{"formula": "HfNiGe", "sg": "Pnma, no. 62", "case": "(010) facet, slab thickness = 5.7 Å", "xc": "HSE06 hybrid DFT", "workfunction [eV]": 4.47}
{"formula": "Sc5IrIn4", "sg": "P4/mmm, no. 123", "case": "(110) facet, slab thickness = 8.9 Å", "xc": "GGA-PBEsol", "workfunction [eV]": 3.90}
{"formula": "ScIrAl2", "case": "(001) film, about 14 Å thick (on the ordered crystal's own axes), with Tl for the outermost Al", "xc": "rev-vdW-DF2", "workfunction [eV]": 4.16}
{"formula": "PtNi2Ga", "sg": "I-4m2, no. 119", "case": "(100) facet, slab thickness = 5.6 Å", "xc": "TASK", "workfunction [eV]": 4.61}
{"formula": "HfSnSSe3", "sg": "Pm", "case": "sheet, 2 layers", "xc": "DFT-LDA", "remark": "doubtful", "workfunction [eV]": 6.21}
{"formula": "CuHfP2", "sg": "P4/nmm, no. 129", "case": "(101) facet, slab thickness = 9.9 Å", "xc": "GGA-PBEsol", "workfunction [eV]": 5.05}
{"formula": "HfFeGe", "sg": "I4/mmm, no. 139", "case": "(001) facet, slab thickness = 13.1 Å", "xc": "optB86b-vdW", "remark": "doubtful", "workfunction [eV]": 3.58}
{"formula": "cobalt digermanide", "case": "(100)-oriented film, thickness: approx. 7 Å", "xc": "HISS+SOC", "workfunction [eV]": 4.75}
{"formula": "HfSn4SSe9", "case": "point defect P(Se) (site 2 of 9) in a sheet, substituted fraction x = 1/18", "xc": "GGA-PBEsol", "remark": "doubtful", "workfunction [eV]": 5.86}
{"formula": "Sr3Ca4", "sg": "I4/mmm", "case": "(101) surface, 9.0 Å film", "xc": "r2SCAN meta-GGA", "workfunction [eV]": 2.71}
{"formula": "Hf2GaC", "sg": "R-3m, no. 166", "case": "(11-20) facet, slab thickness = 4.9 Å", "xc": "HSE06 hybrid DFT", "workfunction [eV]": 3.49}
{"formula": "Ca8Mg2Rh", "case": "(001)-oriented film, about 13 Å thick, orientation given in the ordered crystal's axes, with lithium in place of the outermost calcium", "xc": "HSE06 hybrid DFT", "workfunction [eV]": 3.02}